First-principles data

1. pseudobrookite MgTi2O5, W at the Mg position, 1 out of 6: r²SCAN+D3(BJ)-ATM (remark: doubtful: differences from other cells or methods may come from unequal k-meshes, smearings or other settings) highest spin magnetic moment among all atomic sites 0.912 μB